formula  case  method  remark  IAO atomic charge of gallium in the electronic ground state [e]
amorphous SiO2 on amorphous InGaZnO4  Ga atom (bonded to 3 O at 1.85 to 1.94 Å and 2 Zn at 2.74 to 2.79 Å; 1.6 Å from the defect's centre; 2.8 Å into the amorphous InGaZnO4 from the interface) at an O vacancy (charge 0; 2.2 Å into the amorphous InGaZnO4 from the interface) in a stack  HSE  one small model of the interface  0.40
SiO2/GaN system (polar GaN orientations)  Ga atom (bonded to 3 N at 1.93 to 1.99 Å and 1 O at 1.96 Å; bonded to the added O; 0.8 Å into the GaN from the interface at the Ga face (0001) of GaN) at a Ga dangling bond (backed by three N) with added O (charge -1; 0.2 Å into the GaN from the interface at the Ga face (0001) of GaN) in a stack  HSE  one small model of the interface  0.96